DFT results

Crystal & Functional & d_min(Si–Cu), adsorbate Si to surface Cu [Å] & Silicon–chlorine bond length in the adsorbate [Å] \\
\hline
SiCl* on Cu(111) & rev-vdW-DF2 & 2.26 & 2.06 \\